First-principles data

LaNiO2 in P4/mmm, #123
functional: r2SCAN+U
magnetic moment: 0.0 μB/atom

ordered scheelite-type bismuth iron molybdate
functional: derived from displacements and Berry phases for the dielectric response (r2SCAN+U)
mean frequency of the polar vibrations: 101 cm⁻¹

CsBrCl2 in P63/mmc
functional: HSE06+D3
volume: 32 Å³/atom

TiNb3Te3I5 in Cm
functional: HSE
calculated band gap: 1.1 eV